C$_{17}$H$_{15}$PO$_{4}$ [No. 1]
functional: r2SCAN+D3(BJ)
remark: doubtful
CBM effective mass: 3.34 m0

Ga$_{2}$F$_{3}$ [No. 12], at 8 GPa
functional: MS-PBEl
CBM effective mass: 0.56 m0

sodium hydrogen selenide (NaHSe) [No. 99]
functional: optB88-vdW
CBM effective mass: 0.35 m0

C$_{8}$H$_{10}$N$_{2}$ [No. 14]
functional: TASK
remark: doubtful
CBM effective mass: 1.85 m0

Bi2S2Se [R3m]
functional: v2-sregTM
CBM effective mass: 0.20 m0

21H-silicon carbide [No. 156], +1% biaxial strain in the (0001) plane
functional: DFT (PBEsol)
CBM effective mass: 0.47 m0
expt.: unstrained SiC (alpha, wurtzite, P63mc): electron mass = 0.6 m_e (300 K)

C5H5ClIAs [P2_1/m, monoclinic], at p = 1 GPa
functional: TASK
remark: doubtful
CBM effective mass: 1.55 m0

Cu2ScIn5P4S4 [I-42m]
functional: DFT (PBEsol)
CBM effective mass: 0.16 m0

ScAl4N5 [Immm], -3.6% biaxial strain in the (001) plane
functional: LAK
CBM effective mass: 0.53 m0

Ba2BiTaO6 [R-3], at 6 GPa
functional: rev-vdW-DF2
CBM effective mass: 0.50 m0

α-tin monoselenide [No. 62], +3.6% shear strain between [100] and [010]
functional: DFT (LDA)
CBM effective mass: 0.10 m0

Nb$_{2}$Re$_{2}$S$_{7}$Te [No. 6], +1.5% uniaxial strain along [010]
functional: optB86b-vdW
CBM effective mass: 2.47 m0

tin carbide (SnC) [No. 160]
functional: DFT (r2SCAN)
CBM effective mass: 0.09 m0

CsCl-type strontium sulphide, at 3 GPa
functional: DFT (PBEsol)
CBM effective mass: 0.31 m0

Cs2PbF2I4 [I4/mmm]
functional: SCAN
CBM effective mass: 0.50 m0

Cs2CdGeTe4 [I-42m]
functional: DFT (r2SCAN)
CBM effective mass: 0.44 m0